We ran DFT (r2SCAN) on B bound to the Ta vacancy in TaN [P-62m] (lowest-energy Ta site, B with 2 N neighbours, incl. vacancy formation energy, μ(B) from α-B (rhombohedral), μ(Ta) from elemental Ta) (remark: not checked against measurements) and found that its solution energy (without zero-point energy) is 4.24 eV.